Relaxed structures from a DFT study of Te on Se's site in MgZn3Se4 (P-43m)

They can include metastable forms and reference structures, such as a clean host or a free molecule. Learned potentials proposed many of the starting structures, and made any amorphous part.

A periodic cell (Mg6Se23TeZn18), relaxed in r2SCAN:
48
Lattice="-5.7376 -5.7376 5.7376 -5.7376 5.7376 5.7376 -5.7376 0 -11.4751" pbc="T T T"
Se -7.235 1.482 -7.188
Zn -8.544 -2.784 -5.805
Mg -5.731 0.031 -5.744
Zn -8.622 2.872 -5.716
Te -10.029 -4.278 -4.281
Se -7.183 -1.43 -4.262
Se -10.009 1.47 -4.261
Zn -5.741 -2.859 -2.86
Zn -8.613 0.004 -2.857
Zn -2.884 -0.002 -2.882
Zn -11.458 2.873 -2.875
Zn -5.727 2.853 -2.858
Zn -11.551 -2.787 -2.795
Se -4.274 -1.459 -1.461
Se -12.929 1.485 -1.487
Se -7.21 1.474 -1.46
Se -7.19 -4.253 -1.438
Se -10.018 -1.427 -1.43
Se -10.009 4.249 -1.429
Zn -8.61 -2.853 0.007
Mg -11.49 0.037 0.033
Mg -5.745 0.007 -0.002
Zn -8.609 2.85 0.026
Se -4.27 1.477 1.448
Se -10.003 -4.259 1.465
Se -12.921 -1.488 1.479
Se -1.496 -1.49 1.48
Se -7.212 -1.448 1.473
Se -10.012 1.474 1.498
Se -7.208 4.265 1.477
Zn -5.742 -2.847 2.868
Zn -14.279 -0.069 2.948
Zn -8.615 -0.001 2.884
Zn -2.872 0.026 2.85
Zn -5.738 2.847 2.859
Se -7.242 -4.24 4.238
Se -4.276 -1.423 4.247
Se -4.268 4.248 4.248
Se -10.021 -1.458 4.28
Se -7.214 1.474 4.274
Mg -5.859 5.641 5.623
Zn -8.612 -2.849 5.741
Mg -5.742 0.017 5.743
Zn -8.628 2.858 5.742
Mg -11.479 0.004 5.761
Se -7.242 -1.419 7.21
Se -10.024 1.48 7.221
Zn -8.625 0.027 8.621

A periodic cell (Mg6Se23TeZn18, charge +2), relaxed in r2SCAN with forces of up to 0.15 eV/Å left:
48
Lattice="-5.7376 -5.7376 5.7376 -5.7376 5.7376 5.7376 -5.7376 0 -11.4751" pbc="T T T"
Se -7.293 1.473 -7.192
Zn -8.393 -2.799 -5.953
Mg -5.73 0.001 -5.779
Mg -11.459 0.001 -5.692
Zn -8.449 2.895 -5.552
Te -9.79 -4.742 -4.75
Se -7.186 -1.481 -4.308
Se -9.961 1.497 -4.306
Zn -8.565 0.015 -2.934
Zn -2.965 -0.014 -2.884
Zn -11.321 2.967 -2.945
Zn -14.253 0.241 -2.843
Zn -5.632 2.744 -2.789
Zn -11.833 -2.557 -2.574
Se -9.946 -1.531 -1.562
Se -7.184 -4.253 -1.487
Se -4.29 -1.486 -1.465
Se -7.213 1.439 -1.464
Se -12.683 1.532 -1.546
Se -9.938 4.31 -1.484
Se -15.472 -0.904 -0.903
Mg -0.606 -0.157 -0.167
Zn -8.591 -2.906 0.007
Mg -11.328 -0.007 -0.019
Mg -5.756 -0.031 -0.009
Zn -8.62 2.856 -0.028
Se -10.007 -4.301 1.423
Se -12.673 -1.537 1.516
Se -7.241 -1.459 1.464
Se -9.96 1.48 1.484
Se -4.31 1.485 1.496
Se -7.251 4.299 1.465
Se -1.612 -1.55 1.568
Zn -6.155 2.53 2.58
Zn -11.463 2.858 2.838
Zn -5.787 -2.832 2.869
Zn -14.086 -0.174 2.924
Zn -8.647 -0.045 2.885
Zn -2.985 -0.009 2.907
Se -7.377 -4.164 4.199
Se -10.042 -1.459 4.297
Se -4.314 -1.488 4.298
Se -7.271 1.43 4.354
Mg -11.494 0.006 5.74
Zn -8.699 -2.813 5.764
Zn -8.73 2.836 5.779
Se -7.314 -1.397 7.236
Se -10.087 1.461 7.267

A periodic cell (Mg6Se23TeZn18, charge -2), relaxed in r2SCAN with forces of up to 0.19 eV/Å left:
48
Lattice="-5.7376 -5.7376 5.7376 -5.7376 5.7376 5.7376 -5.7376 0 -11.4751" pbc="T T T"
Se -7.297 1.421 -7.153
Mg -5.727 0.013 -5.779
Zn -8.655 -2.689 -5.667
Zn -8.721 2.794 -5.694
Se -7.141 -1.384 -4.209
Se -10.097 1.416 -4.194
Te -10.129 -4.116 -4.117
Zn -2.86 -0.053 -2.937
Zn -11.477 2.979 -2.872
Zn -8.59 0.007 -2.813
Zn -13.825 -0.357 -2.357
Zn -12.173 -2.075 -2.129
Se -4.248 -1.502 -1.498
Se -7.173 1.492 -1.47
Se -9.955 4.294 -1.464
Se -12.945 1.783 -1.385
Se -9.811 -1.444 -1.341
Mg -11.669 -0.09 -0.224
Zn -8.472 -2.891 0.022
Mg -5.723 -0.025 -0.044
Zn -8.65 2.819 -0.012
Se -9.978 -4.274 1.43
Se -1.494 -1.454 1.405
Se -10.083 1.393 1.372
Se -4.272 1.475 1.387
Se -7.207 4.243 1.391
Se -12.998 -1.517 1.467
Se -7.124 -1.471 1.492
Zn -11.493 -2.873 2.796
Zn -5.623 -2.914 2.822
Zn -8.635 -0.005 2.789
Zn -2.875 0.01 2.811
Zn -11.445 2.826 2.832
Zn -5.759 2.851 2.807
Zn -14.292 0.022 2.856
Se -7.202 -4.313 4.139
Se -10.042 -1.472 4.165
Se -4.296 -1.381 4.226
Se -7.257 1.481 4.194
Se -12.83 1.428 4.303
Se -4.371 4.183 4.289
Zn -8.618 -2.902 5.559
Mg -5.759 -5.727 5.682
Mg -5.813 0.017 5.695
Mg -11.346 0.003 5.793
Zn -8.652 2.796 5.774
Se -7.289 -1.514 6.936
Se -9.869 1.368 7.317

A periodic cell (Mg6Se23TeZn18, charge +1, atomic moments summing to 0.7 μB), relaxed in r2SCAN:
48
Lattice="-5.7376 -5.7376 5.7376 -5.7376 5.7376 5.7376 -5.7376 0 -11.4751" pbc="T T T"
Se -7.234 -1.497 -9.976
Se -7.228 1.476 -7.182
Se -9.985 4.248 -7.222
Zn -8.522 -2.779 -5.819
Mg -5.716 0.036 -5.736
Zn -8.619 2.85 -5.715
Te -9.996 -4.256 -4.25
Se -7.178 -1.427 -4.265
Se -10.006 1.467 -4.258
Zn -5.727 -2.849 -2.871
Zn -8.602 0.005 -2.86
Zn -2.867 -0.009 -2.871
Zn -5.713 2.843 -2.851
Zn -11.459 2.854 -2.87
Zn -11.571 -2.775 -2.787
Se -7.222 -4.246 -1.481
Se -4.268 -1.46 -1.461
Se -12.932 1.474 -1.487
Se -7.204 1.474 -1.457
Se -10.006 -1.427 -1.436
Se -10.018 4.236 -1.42
Zn -8.61 -2.853 0.013
Mg -11.489 0.034 0.026
Mg -5.734 0.006 0.008
Zn -8.599 2.846 0.032
Se -9.979 -4.261 1.479
Se -12.904 -1.509 1.465
Se -7.208 -1.454 1.473
Se -10.009 1.473 1.495
Se -4.261 1.477 1.459
Se -7.2 4.268 1.476
Zn -5.731 -2.846 2.867
Zn -8.612 -0.002 2.876
Zn -2.866 0.027 2.861
Zn -5.735 2.85 2.861
Zn -14.261 -0.158 2.952
Se -4.271 -1.427 4.25
Se -7.217 -4.233 4.261
Se -10.011 -1.46 4.274
Se -7.213 1.479 4.268
Mg -5.864 5.598 5.629
Zn -8.615 -2.847 5.747
Mg -11.483 0.002 5.737
Mg -5.742 0.017 5.738
Zn -8.623 2.853 5.741
Se -7.233 -1.421 7.208
Se -10.035 1.479 7.209
Zn -8.625 0.03 8.607

A periodic cell (Mg6Se23TeZn18, charge +2), relaxed in r2SCAN:
48
Lattice="-5.7376 -5.7376 5.7376 -5.7376 5.7376 5.7376 -5.7376 0 -11.4751" pbc="T T T"
Se -7.415 1.475 -7.116
Zn -8.29 -2.552 -6.062
Mg -5.792 0.123 -5.753
Mg -11.512 0.01 -5.681
Zn -8.722 2.917 -5.669
Se -7.176 -1.453 -4.273
Se -12.957 -1.488 -4.227
Se -10.045 1.49 -4.227
Te -10.206 -4.712 -3.815
Zn -11.608 2.904 -3.052
Zn -8.644 0.004 -2.878
Zn -2.855 -0.001 -2.848
Zn -11.687 -2.814 -2.644
Se -10.206 4.791 -2.029
Se -9.975 -1.492 -1.483
Se -15.75 -1.443 -1.458
Se -4.261 -1.447 -1.497
Se -12.882 1.479 -1.495
Se -7.193 1.481 -1.526
Se -7.039 -4.189 -1.376
Zn -8.605 -2.864 0.022
Mg -11.381 0.02 -0.045
Mg -5.734 -0.014 -0.03
Zn -8.229 2.558 0.324
Se -9.953 -4.315 1.442
Se -12.78 -1.559 1.38
Se -7.2 -1.46 1.449
Se -1.686 -1.497 1.428
Se -9.983 1.458 1.488
Se -4.317 1.485 1.452
Se -7.156 4.297 1.506
Zn -5.761 -2.882 2.833
Zn -11.35 -2.908 2.859
Zn -13.693 -0.071 2.939
Zn -8.56 -0.038 2.901
Zn -2.989 0.016 2.863
Zn -11.403 2.909 2.853
Zn -5.708 2.86 2.913
Se -7.225 -4.23 4.254
Se -9.972 -1.488 4.271
Se -4.345 -1.482 4.3
Se -7.203 1.465 4.281
Mg -5.967 5.568 5.612
Zn -8.7 2.803 5.678
Zn -8.609 -2.881 5.767
Mg -11.384 -0.036 5.77
Se -10.004 1.459 7.243
Zn -8.62 -0.002 8.606

A periodic cell (Mg12Se47TeZn36), relaxed in r2SCAN:
96
Lattice="5.7376 11.4751 5.7376 5.7376 5.7376 -11.4751 -5.7376 11.4751 -5.7376" pbc="T T T"
Se 1.472 15.719 -12.923
Zn 2.864 14.321 -11.469
Mg -0.002 17.216 -11.485
Zn 2.861 20.083 -11.477
Se 4.235 10.036 -10.004
Se 1.461 12.939 -10.016
Se -1.47 15.747 -10.018
Se 4.262 15.735 -10.014
Se 1.466 18.681 -10.013
Se 4.261 21.485 -10.012
Zn 2.841 11.485 -8.605
Zn 0.01 14.347 -8.637
Zn 5.727 14.336 -8.611
Zn 2.865 17.206 -8.619
Zn 5.728 20.085 -8.613
Zn 2.862 22.947 -8.612
Zn 5.735 25.814 -8.605
Zn 5.661 8.681 -8.538
Se 4.233 7.214 -7.181
Se 1.457 10.01 -7.208
Se 7.198 10.036 -7.182
Se 4.258 12.94 -7.21
Se -1.443 12.951 -7.243
Se 1.468 15.738 -7.222
Se 7.206 15.737 -7.219
Se 4.267 18.676 -7.218
Se 1.465 21.477 -7.214
Se 7.2 21.483 -7.214
Se 4.261 24.416 -7.209
Zn -2.8 14.419 -5.818
Mg 0.016 17.223 -5.759
Zn 2.838 8.61 -5.729
Mg -0.01 11.479 -5.739
Mg 5.717 11.486 -5.722
Zn 2.86 14.341 -5.743
Zn 8.586 14.326 -5.736
Mg 5.735 17.207 -5.744
Zn 2.875 20.081 -5.75
Zn 8.597 20.088 -5.738
Mg 5.734 22.951 -5.743
Se 1.46 7.202 -4.277
Se -1.448 9.982 -4.265
Se 4.254 10.001 -4.27
Te -4.286 12.937 -4.29
Se 1.462 12.944 -4.273
Se 7.187 12.94 -4.26
Se 4.262 15.739 -4.273
Se 9.974 15.717 -4.261
Se -1.444 15.774 -4.278
Se 1.478 18.678 -4.289
Se 7.203 18.68 -4.277
Se 4.27 21.481 -4.276
Zn 2.87 5.749 -2.897
Zn 0.007 8.584 -2.874
Zn 5.733 8.603 -2.879
Zn 2.856 11.469 -2.873
Zn -0.002 14.345 -2.877
Zn 5.726 14.343 -2.864
Zn 2.864 17.209 -2.877
Zn 8.598 17.214 -2.87
Zn 0.002 20.063 -2.89
Zn 5.737 20.079 -2.875
Zn 2.869 22.951 -2.879
Zn -2.801 11.411 -2.8
Se 1.471 4.299 -1.504
Se -1.47 7.203 -1.47
Se 4.266 7.203 -1.48
Se 1.461 9.997 -1.476
Se 4.258 12.939 -1.471
Se 1.463 15.747 -1.477
Se 7.201 15.743 -1.47
Se -1.477 18.684 -1.478
Se 4.268 18.679 -1.477
Se 1.478 21.454 -1.502
Se -1.444 12.949 -1.443
Mg -0.003 5.733 -0.003
Zn 2.864 8.6 -0.011
Mg 0.008 11.463 0.007
Mg 5.732 11.47 -0.003
Zn 2.862 14.347 -0.01
Zn 8.601 14.342 -0.003
Mg -0.003 17.217 -0.004
Mg 5.734 17.213 -0.005
Zn 2.872 20.077 -0.003
Se 1.464 7.205 1.463
Se 4.258 9.999 1.468
Se 7.2 12.943 1.464
Se 1.455 12.955 1.454
Se 4.262 15.746 1.461
Se 1.466 18.685 1.466
Zn 2.848 11.481 2.847
Zn 2.861 5.732 2.861
Zn 5.737 14.35 2.859
Zn 2.865 17.211 2.864
Se 4.239 12.958 4.239
Mg 5.627 11.367 5.625

A periodic cell (Mg12Se47TeZn36, charge +2), relaxed in r2SCAN:
96
Lattice="5.7376 11.4751 5.7376 5.7376 5.7376 -11.4751 -5.7376 11.4751 -5.7376" pbc="T T T"
Zn 2.883 11.51 -14.304
Zn 0.033 14.335 -14.293
Se 1.521 15.727 -12.926
Se 4.204 24.39 -12.885
Zn 2.95 14.345 -11.47
Mg 0.09 17.237 -11.473
Mg -0.034 11.507 -11.424
Zn 2.891 20.074 -11.438
Se 4.251 10.052 -10.064
Se 1.534 12.957 -10.049
Se -1.398 15.778 -10.032
Se 4.302 15.775 -10.001
Se 1.504 18.704 -9.978
Se 7.146 18.745 -10.037
Se 4.261 21.532 -10.017
Zn 0.187 14.468 -8.698
Zn 0.003 8.653 -8.565
Zn 2.879 11.536 -8.598
Zn -2.702 11.715 -8.587
Zn 5.744 14.376 -8.594
Zn 2.948 17.271 -8.587
Zn 8.482 17.276 -8.638
Zn 0.03 20.094 -8.581
Zn 5.723 20.149 -8.598
Zn 2.878 22.983 -8.591
Zn 5.367 8.9 -8.328
Se -1.19 13.057 -7.265
Se 9.882 18.811 -7.308
Se 4.255 7.156 -7.182
Se 1.535 10.014 -7.205
Se 7.213 9.962 -7.242
Se 4.304 12.963 -7.195
Se 1.574 15.804 -7.193
Se 7.195 15.778 -7.183
Se 4.288 18.76 -7.167
Se 1.477 21.518 -7.194
Se 7.166 21.559 -7.194
Se 4.267 24.446 -7.185
Se -3.955 10.607 -6.628
Zn -2.656 14.449 -5.945
Mg 10.885 17.056 -5.924
Zn 2.893 2.923 -5.733
Mg -0.031 5.793 -5.72
Zn 2.881 8.612 -5.691
Mg 0.128 11.511 -5.717
Mg 5.746 11.463 -5.737
Zn 8.492 14.322 -5.69
Zn 2.929 14.38 -5.711
Mg 0.061 17.215 -5.735
Mg 5.727 17.256 -5.717
Zn 8.515 20.133 -5.741
Zn 2.865 20.155 -5.728
Zn -2.708 8.639 -5.518
Te -4.039 12.481 -4.752
Se 1.533 7.17 -4.266
Se 4.3 10.003 -4.253
Se -1.445 15.752 -4.268
Se -1.199 9.963 -4.18
Se 7.151 12.927 -4.23
Se 1.54 12.986 -4.233
Se 9.895 15.652 -4.173
Se 4.286 15.798 -4.224
Se 1.484 18.731 -4.219
Se 7.186 18.722 -4.244
Se 4.227 21.527 -4.186
Zn -0.37 19.777 -3.153
Zn 0.03 2.94 -2.893
Zn 2.955 5.749 -2.88
Zn 0.04 14.355 -2.862
Zn 0.178 8.531 -2.773
Zn -2.666 11.287 -2.788
Zn 2.93 11.493 -2.848
Zn 5.726 14.372 -2.826
Zn 2.873 17.224 -2.808
Zn 8.527 17.22 -2.848
Se 1.519 4.305 -1.496
Se -1.406 7.203 -1.454
Se -1.475 12.969 -1.49
Se 4.313 7.215 -1.441
Se 1.541 10.037 -1.43
Se 4.289 12.966 -1.42
Se 1.473 15.761 -1.448
Se 7.174 15.774 -1.423
Se 4.229 18.769 -1.435
Mg 0.075 5.759 0.002
Zn 2.903 8.619 0.001
Mg 0.001 11.493 -0.025
Mg 5.789 11.514 0.025
Zn 2.887 14.374 0.022
Mg 0.04 17.234 0.022
Se 1.494 7.246 1.482
Se 4.253 10.088 1.493
Se 7.242 12.997 1.499
Se 4.26 15.792 1.484
Se 1.491 18.724 1.489
Zn 2.836 5.724 2.83

A periodic cell (Mg6Se23TeZn18, charge +2), relaxed in HSE06 with forces of up to 0.11 eV/Å left:
48
Lattice="-5.7376 -5.7376 5.7376 -5.7376 5.7376 5.7376 -5.7376 0 -11.4751" pbc="T T T"
Se -7.29 1.46 -7.189
Zn -8.398 -2.793 -5.952
Mg -5.73 0.001 -5.775
Mg -11.458 0 -5.691
Zn -8.45 2.887 -5.554
Te -9.774 -4.765 -4.767
Se -7.186 -1.476 -4.312
Se -9.962 1.487 -4.31
Zn -8.566 0.013 -2.93
Zn -2.961 -0.011 -2.888
Zn -11.325 2.956 -2.943
Zn -14.253 0.243 -2.848
Zn -5.639 2.753 -2.792
Zn -11.835 -2.555 -2.569
Se -9.945 -1.527 -1.553
Se -7.179 -4.25 -1.487
Se -4.292 -1.482 -1.464
Se -7.211 1.437 -1.462
Se -12.688 1.526 -1.534
Se -9.947 4.312 -1.48
Se -15.461 -0.888 -0.888
Mg -0.608 -0.162 -0.169
Zn -8.593 -2.911 0.009
Mg -11.325 -0.006 -0.02
Mg -5.757 -0.031 -0.01
Zn -8.62 2.857 -0.03
Se -10.015 -4.302 1.423
Se -12.676 -1.526 1.505
Se -7.237 -1.458 1.457
Se -9.961 1.477 1.479
Se -4.318 1.482 1.492
Se -7.247 4.304 1.459
Se -1.612 -1.549 1.572
Zn -6.149 2.54 2.597
Zn -11.459 2.861 2.83
Zn -5.783 -2.83 2.864
Zn -14.084 -0.177 2.933
Zn -8.642 -0.04 2.884
Zn -2.991 -0.006 2.907
Se -7.37 -4.164 4.198
Se -10.044 -1.451 4.299
Se -4.319 -1.483 4.305
Se -7.27 1.423 4.366
Mg -11.497 0.008 5.737
Zn -8.7 -2.819 5.764
Zn -8.729 2.835 5.778
Se -7.313 -1.392 7.226
Se -10.09 1.454 7.258

A periodic cell (Mg6Se23TeZn18, charge +1, net moment 1 μB), relaxed in HSE06:
48
Lattice="-5.7376 -5.7376 5.7376 -5.7376 5.7376 5.7376 -5.7376 0 -11.4751" pbc="T T T"
Se -7.239 -1.497 -9.969
Se -7.226 1.468 -7.171
Zn -8.499 -2.748 -5.85
Mg -5.719 0.028 -5.727
Zn -8.62 2.852 -5.71
Se -7.181 -1.429 -4.257
Se -10.008 1.46 -4.263
Te -9.971 -4.215 -4.228
Zn -5.718 -2.845 -2.873
Zn -8.6 0.015 -2.858
Zn -2.866 -0.007 -2.866
Zn -11.455 2.852 -2.874
Zn -11.609 -2.75 -2.771
Zn -5.708 2.84 -2.844
Se -7.237 -4.243 -1.495
Se -15.717 -1.484 -1.483
Se -4.267 -1.458 -1.455
Se -12.921 1.466 -1.486
Se -7.196 1.467 -1.452
Se -10.004 -1.438 -1.446
Se -10.025 4.226 -1.412
Zn -8.613 -2.847 0.019
Mg -11.479 0.025 0.019
Mg -5.733 0.005 0.007
Zn -8.592 2.841 0.036
Se -9.983 -4.267 1.474
Se -12.89 -1.515 1.458
Se -7.204 -1.45 1.469
Se -10.014 1.465 1.488
Se -4.266 1.477 1.456
Se -7.199 4.276 1.477
Zn -5.732 -2.843 2.859
Zn -8.61 0.002 2.876
Zn -2.873 0.033 2.863
Zn -5.739 2.854 2.859
Zn -14.248 -0.201 2.966
Se -7.2 -4.234 4.279
Se -10.014 -1.452 4.275
Se -4.285 -1.422 4.251
Se -7.207 1.476 4.271
Mg -5.881 5.563 5.618
Zn -8.624 -2.843 5.746
Mg -11.491 -0.004 5.732
Mg -5.743 0.023 5.738
Zn -8.622 2.85 5.737
Se -7.239 -1.415 7.193
Se -10.046 1.474 7.197
Zn -8.627 0.036 8.6

A periodic cell (Mg6Se23TeZn18), relaxed in HSE06:
48
Lattice="-5.7376 -5.7376 5.7376 -5.7376 5.7376 5.7376 -5.7376 0 -11.4751" pbc="T T T"
Se -7.235 1.482 -7.188
Zn -8.544 -2.784 -5.805
Mg -5.731 0.031 -5.744
Zn -8.622 2.872 -5.716
Te -10.029 -4.278 -4.281
Se -7.183 -1.43 -4.262
Se -10.009 1.47 -4.261
Zn -5.741 -2.859 -2.86
Zn -8.613 0.004 -2.857
Zn -2.884 -0.002 -2.882
Zn -11.458 2.873 -2.875
Zn -5.727 2.853 -2.858
Zn -11.551 -2.787 -2.795
Se -4.274 -1.459 -1.461
Se -12.929 1.485 -1.487
Se -7.21 1.474 -1.46
Se -7.19 -4.253 -1.438
Se -10.018 -1.427 -1.43
Se -10.009 4.249 -1.429
Zn -8.61 -2.853 0.007
Mg -11.49 0.037 0.033
Mg -5.745 0.007 -0.002
Zn -8.609 2.85 0.026
Se -4.27 1.477 1.448
Se -10.003 -4.259 1.465
Se -12.921 -1.488 1.479
Se -1.496 -1.49 1.48
Se -7.212 -1.448 1.473
Se -10.012 1.474 1.498
Se -7.208 4.265 1.477
Zn -5.742 -2.847 2.868
Zn -14.279 -0.069 2.948
Zn -8.615 -0.001 2.884
Zn -2.872 0.026 2.85
Zn -5.738 2.847 2.859
Se -7.242 -4.24 4.238
Se -4.276 -1.423 4.247
Se -4.268 4.248 4.248
Se -10.021 -1.458 4.28
Se -7.214 1.474 4.274
Mg -5.859 5.641 5.623
Zn -8.612 -2.849 5.741
Mg -5.742 0.017 5.743
Zn -8.628 2.858 5.742
Mg -11.479 0.004 5.761
Se -7.242 -1.419 7.21
Se -10.024 1.48 7.221
Zn -8.625 0.027 8.621

A periodic cell (Mg6Se23TeZn18, charge +2), relaxed in DD-RSH-CAM:
48
Lattice="-5.7376 -5.7376 5.7376 -5.7376 5.7376 5.7376 -5.7376 0 -11.4751" pbc="T T T"
Se -7.28 1.448 -7.191
Zn -8.395 -2.787 -5.956
Mg -5.732 0.002 -5.775
Mg -11.46 -0.002 -5.689
Zn -8.454 2.883 -5.562
Te -9.794 -4.771 -4.773
Se -7.177 -1.467 -4.317
Se -9.969 1.478 -4.319
Zn -8.565 0.015 -2.928
Zn -2.966 -0.008 -2.895
Zn -11.326 2.953 -2.943
Zn -14.255 0.239 -2.849
Zn -5.639 2.756 -2.793
Zn -11.815 -2.576 -2.589
Se -7.17 -4.251 -1.478
Se -9.944 -1.52 -1.548
Se -4.295 -1.474 -1.455
Se -7.206 1.435 -1.453
Se -12.681 1.511 -1.525
Se -9.957 4.322 -1.473
Se -15.486 -0.884 -0.883
Mg -0.625 -0.165 -0.169
Zn -8.591 -2.906 0.01
Mg -11.316 -0.006 -0.019
Mg -5.757 -0.03 -0.012
Zn -8.617 2.864 -0.027
Se -10.024 -4.304 1.411
Se -12.671 -1.518 1.488
Se -7.23 -1.447 1.453
Se -9.961 1.473 1.475
Se -4.319 1.472 1.482
Se -7.234 4.315 1.459
Se -1.614 -1.552 1.57
Zn -6.132 2.553 2.611
Zn -11.456 2.864 2.83
Zn -5.785 -2.83 2.865
Zn -14.079 -0.177 2.939
Zn -8.638 -0.036 2.891
Zn -2.993 -0.007 2.909
Se -7.371 -4.17 4.199
Se -4.331 -1.479 4.315
Se -10.052 -1.441 4.306
Se -7.257 1.423 4.377
Mg -11.499 0.01 5.737
Zn -8.7 -2.818 5.765
Zn -8.736 2.826 5.779
Se -7.302 -1.392 7.218
Se -10.101 1.442 7.255

A periodic cell (Mg6Se23TeZn18, charge +1, net moment 1 μB), relaxed in DD-RSH-CAM:
48
Lattice="-5.7376 -5.7376 5.7376 -5.7376 5.7376 5.7376 -5.7376 0 -11.4751" pbc="T T T"
Se -7.229 -1.493 -9.962
Se -7.22 1.452 -7.17
Zn -8.48 -2.725 -5.874
Mg -5.702 0.04 -5.724
Zn -8.617 2.845 -5.709
Se -7.166 -1.415 -4.271
Se -10.014 1.451 -4.27
Te -9.951 -4.203 -4.211
Zn -5.716 -2.848 -2.877
Zn -8.599 0.021 -2.859
Zn -2.853 -0.008 -2.853
Zn -11.452 2.843 -2.871
Zn -11.641 -2.73 -2.759
Zn -5.703 2.834 -2.845
Se -7.249 -4.256 -1.508
Se -15.714 -1.472 -1.465
Se -4.274 -1.455 -1.451
Se -12.923 1.452 -1.482
Se -10.019 -1.431 -1.444
Se -7.193 1.463 -1.446
Se -10.036 4.224 -1.403
Zn -8.618 -2.849 0.016
Mg -11.475 0.031 0.024
Mg -5.737 0 0.005
Zn -8.591 2.838 0.044
Se -12.88 -1.519 1.443
Se -4.28 1.478 1.444
Se -9.972 -4.277 1.48
Se -7.204 -1.453 1.46
Se -10.014 1.455 1.49
Se -7.192 4.285 1.469
Zn -5.733 -2.842 2.857
Zn -8.602 -0.001 2.883
Zn -2.884 0.043 2.853
Zn -5.737 2.863 2.859
Zn -14.235 -0.246 2.976
Se -7.178 -4.238 4.305
Se -10.023 -1.449 4.279
Se -4.287 -1.414 4.25
Se -7.197 1.478 4.278
Mg -5.897 5.537 5.611
Zn -8.628 -2.84 5.747
Mg -11.503 0.001 5.719
Mg -5.742 0.022 5.737
Zn -8.626 2.852 5.738
Se -7.244 -1.4 7.19
Se -10.064 1.472 7.181
Zn -8.644 0.05 8.59

A periodic cell (Mg6Se23TeZn18), relaxed in DD-RSH-CAM:
48
Lattice="-5.7376 -5.7376 5.7376 -5.7376 5.7376 5.7376 -5.7376 0 -11.4751" pbc="T T T"
Se -7.225 1.473 -7.177
Zn -8.544 -2.782 -5.805
Mg -5.731 0.026 -5.744
Zn -8.622 2.874 -5.716
Te -10.039 -4.287 -4.292
Se -7.177 -1.422 -4.268
Se -10.019 1.461 -4.271
Zn -5.741 -2.857 -2.86
Zn -8.613 0.007 -2.857
Zn -2.884 0.002 -2.882
Zn -11.458 2.875 -2.875
Zn -5.727 2.856 -2.857
Zn -11.551 -2.785 -2.795
Se -4.28 -1.451 -1.454
Se -12.919 1.476 -1.476
Se -7.179 -4.262 -1.427
Se -10.024 -1.42 -1.424
Se -7.2 1.465 -1.45
Se -10.015 4.257 -1.423
Zn -8.61 -2.851 0.007
Mg -11.49 0.032 0.033
Mg -5.744 0.002 -0.002
Zn -8.609 2.852 0.026
Se -4.281 1.468 1.438
Se -10.013 -4.268 1.454
Se -12.915 -1.48 1.473
Se -1.49 -1.482 1.474
Se -7.206 -1.44 1.466
Se -10.022 1.465 1.487
Se -7.202 4.272 1.471
Zn -5.742 -2.845 2.868
Zn -14.279 -0.065 2.948
Zn -8.615 0.003 2.884
Zn -2.872 0.029 2.85
Zn -5.738 2.849 2.859
Se -7.232 -4.249 4.248
Se -10.027 -1.45 4.286
Se -4.282 -1.415 4.253
Se -7.204 1.465 4.284
Se -4.274 4.255 4.254
Mg -5.859 5.636 5.622
Zn -8.612 -2.847 5.741
Mg -5.742 0.012 5.743
Zn -8.628 2.86 5.742
Mg -11.478 -0.001 5.761
Se -7.236 -1.411 7.204
Se -10.035 1.471 7.21
Zn -8.625 0.03 8.621

A periodic cell (Mg6Se23TeZn18, charge +1, net moment 1 μB), relaxed in DD-RSH-CAM:
48
Lattice="-5.7376 -5.7376 5.7376 -5.7376 5.7376 5.7376 -5.7376 0 -11.4751" pbc="T T T"
Se -7.21 -1.464 -9.968
Se -7.247 1.442 -7.152
Zn -8.47 -2.759 -5.912
Mg -11.468 0.013 -5.74
Mg -5.706 0.011 -5.738
Zn -8.621 2.871 -5.694
Se -7.164 -1.461 -4.281
Se -10.002 1.446 -4.275
Te -9.932 -4.21 -4.209
Zn -8.582 0.003 -2.884
Zn -2.878 -0.001 -2.885
Zn -5.713 2.85 -2.855
Zn -11.422 2.868 -2.879
Zn -11.702 -2.77 -2.774
Se -9.999 -1.501 -1.502
Se -4.263 -1.451 -1.457
Se -12.869 1.442 -1.496
Se -7.197 1.455 -1.467
Se -7.16 -4.264 -1.44
Se -15.721 -1.429 -1.439
Se -9.997 4.243 -1.418
Zn -8.588 -2.877 0.016
Mg -11.44 -0.01 0.001
Mg -5.739 0.004 -0.007
Zn -8.58 2.843 0.032
Se -12.888 -1.491 1.447
Se -10.005 -4.271 1.455
Se -7.203 -1.443 1.453
Se -9.999 1.446 1.465
Se -4.295 1.483 1.452
Se -7.187 4.282 1.478
Zn -5.738 -2.846 2.839
Zn -2.902 0.036 2.847
Zn -8.593 0.004 2.881
Zn -11.437 2.864 2.867
Zn -5.739 2.878 2.88
Zn -14.203 -0.141 2.993
Se -4.291 -1.428 4.242
Se -7.23 -4.219 4.251
Se -10.02 -1.444 4.27
Se -7.188 1.475 4.288
Mg -5.945 5.61 5.581
Zn -8.651 -2.849 5.731
Zn -8.609 2.866 5.736
Mg -11.458 -0.01 5.758
Se -7.252 -1.41 7.171
Se -10.026 1.482 7.195
Zn -8.622 0.054 8.597
